Computed values

When the gas-phase reaction SiF(OMe)3 → Si(OMe)3 + F is calculated with ωB97M-V//PBE0-D3(BJ), the bond dissociation enthalpy (BDE) at 298 K is 689.5 kJ/mol, the Gibbs free energy change of the reaction at 298 K and 1 bar is 645 kJ/mol, the Gibbs free energy change of the reaction at 500 K and 1 bar is 615 kJ/mol and the Gibbs free energy change of the reaction at 700 K and 1 bar is 584 kJ/mol.
We ran BEEF-vdW on rev-vdW-DF2 geometries on an ordered monolayer of the carboxylic acid C7H6O2 (R-COOH → RCOO* + ½ H2, R = phenyl) on bare TiN(100) (3.2 molecules per nm², 2 per cell) (remark: not checked against measurements) and found that its reaction energy per molecule relative to the uncoated surface and gas-phase molecules (negative = favorable) is -2.29 eV and its bare-substrate work function is 3.14 eV.
When an O atom (bonded to 2 In and 2 Ga; 3.36 Å from the defect) at interstitial H (charge -1; as H on metal; nearest metals Ga at 1.5 Å, Zn at 2.6 Å, Ga at 3.0 Å, Ga at 3.0 Å and Ga at 3.1 Å) in amorphous phase of In-Ga-Zn-O with 1:3:2 cation stoichiometry is calculated with DFT (r2SCAN) (remark: not checked against measurements; a learned potential made the glass; usually not the lowest form at this charge; without the cell's charged background, about 0.2 eV higher per unit of positive charge; with the core hole its sign may differ), the O 1s binding energy shift in the initial-state approximation, relative to the O mean in the pristine film is 0.02 eV and the initial-state contribution to the O 1s binding energy shift, referenced to the same atom with no defect present is -0.38 eV.
We ran B2GP-PLYP-D3(BJ)//ωB97X-D3(BJ) on the gas-phase ion-pair formation e⁻ + iPrOH → iPr⁺ + OH⁻ + e⁻ (parent molecule: isopropanol) (remark: not checked against measurements) and found that its thermochemical onset at 0 K is 9.51 eV.
We ran ωB97M-V//ωB97X-D3(BJ) on the gas-phase dissociation SbF2Cl → SbF2 + Cl (remark: not checked against measurements) and found that its bond strength (BDE, 0 K) is 3.60 eV.
When the reaction chain-C6* → CCCC* + C2* on Si-terminated tetragonal WSi2(112) (chain-C6: a chain of bare carbon atoms) is calculated with RPBE//rev-vdW-DF2, the forward activation barrier from the adsorbed reactant is 2.25 eV.
When thiophene adsorbed on α-cristobalite SiO2(101) with 4.9 single silanols per nm² (non-dissociative adsorption, θ = 0.61 nm⁻²) is calculated with r²SCAN+rVV10 (remark: this method missed its lab check), the adsorption energy, defined as E(adsorbate/surface) − E(surface) − E(free adsorbate) is -0.55 eV.
When the gas-phase dissociation Pt(MeCp)⁻ (rearranged) → Pt + MeCp⁻ is calculated with ωB97M-V//ωB97X-D3(BJ) (remark: not checked against measurements; far from the other functionals; a ground state's spin is unsure), the dissociation energy (T = 0 K) is 2.17 eV.
We ran RPBE//rev-vdW-DF2 on Ir(CH2CHCH2)(CO)3/IrAl(110) with mixed Al/Ir termination (remark: the same calculation in rev-vdW-DF2 missed its lab check on binding energies; some starts fell apart, so it may be short-lived) and found that its ΔG of adsorption at 200 °C and a pressure of 10 Pa, harmonic adsorbate model is -0.10 eV, its ΔG of adsorption at 300 °C and a pressure of 10 Pa, harmonic adsorbate model is 0.22 eV and its ΔG of adsorption at 400 °C and a pressure of 10 Pa, harmonic adsorbate model is 0.55 eV.
We ran r²SCAN molecular dynamics on the recoil ejection of H from the surface of β-Si3N4(0001) with 6.0 Cl and 6.0 NH per nm² (kick along the outward normal to the H atom, which has 1 H-N bond to the surface and lies 1.01 Å below the highest atom, 1.50 nm² cell at 0 K) (remark: not checked against measurements) and found that its threshold recoil energy is 5.26 eV and its Eth(recoil)/E_removal(frozen atoms) is 1.05.
We ran r²SCAN+rVV10 on an unsupported 6-cation-layer HfO2 (010) slab cleaved from the monoclinic P21/c phase (O adatoms bound as peroxide, 1 per 26 Å² on each surface) (remark: not checked against measurements; rough) and found that its ΔE(S→T) is 4.7 eV.
We ran r²SCAN-D4//ωB97X-D3(BJ) on gaseous SiBr(NMe2)2 (name: bromobis(dimethylamido)silicon) (remark: not checked against measurements) and found that its IP_vert is 7.08 eV, its adiabatic ionization potential is 5.90 eV, its vertical first electron affinity is 0.64 eV, its adiabatic electron affinity (EA_a) is 1.57 eV and its vertical photodetachment energy of the anion is 2.48 eV.
We ran DFT (r2SCAN) on an O atom (bonded to 3 In and 1 Zn; to 3 In without the defect; 2.71 Å from the defect) at interstitial H (charge -1; as H on metal; nearest metals In at 1.9 Å, In at 2.0 Å, In at 2.7 Å, In at 2.9 Å and In at 3.4 Å) in amorphous oxide of In and Zn in the atomic ratio 5:1 (remark: not checked against measurements; a learned potential made the glass; usually not the lowest form at this charge; includes a lasting rearrangement of the glass; without the cell's charged background, about 0.2 eV higher per unit of positive charge; with the core hole its sign may differ) and found that its O 1s binding energy shift in the initial-state approximation, relative to the O mean in the pristine film is -0.31 eV and its initial-state contribution to the O 1s binding energy shift, referenced to the same atom with no defect present is -0.04 eV.
We ran harmonic transition-state theory on RPBE//rev-vdW-DF2 on the surface reaction RuO(OH)* + H* ⟶ RuO* + H2O* on the Ru(10-11) slab (remark: the saddle is only one stage's, and another may be higher; DFT didn't follow the whole path) and found that its log10(kf/s⁻¹) at 200 °C, per site at unit coverages is 2.8, its log10(kf/s⁻¹) at 300 °C, per site at unit coverages is 4.7, its log10(kf/s⁻¹) at 400 °C, per site at unit coverages is 6.1 and its log10 of the reverse rate constant in s⁻¹ at 300 °C, per site at unit coverages is 10.6.
When an O atom (neighbours In at 2.06 Å (which has 5 O), Zn at 2.07 Å (4 O), In at 2.13 Å (5 O), In at 2.30 Å (6 O); 2.76 Å from the defect) at interstitial H (charge -1; as H on metal; nearest metals Zn at 1.7 Å, Zn at 1.8 Å, In at 2.4 Å, In at 3.2 Å and Ga at 3.2 Å) in amorphous phase of In-Ga-Zn-O with 4:2:3 cation stoichiometry is calculated with LAK ΔSCF on r²SCAN geometries (remark: not checked against measurements; a learned potential made the glass; usually not the lowest form at this charge; includes a lasting rearrangement of the glass; without the cell's charged background, about 0.2 eV higher per unit of positive charge), the O 1s core-level shift (CLS) from the mean O binding energy in the pristine film is -0.40 eV.
When the AlHCl⁺ + Cl dissociation pathway of isolated AlHCl2⁺ is calculated with ωB97M-V//ωB97X-D3(BJ) (remark: not checked against measurements), the dissociation energy (T = 0 K) is 1.30 eV.